Calculated properties

Hf2CoNi2Si4 (Imm2), at 10 GPa by DFT-PBE → mean atomic volume 13.9 Å3/atom
ε-InSe by PBE+D4 → mean atomic volume 29.2 Å3/atom